compound, space group, functional, calculated band gap [eV]
Mg6In2O, P4/mmm, TM, 0.0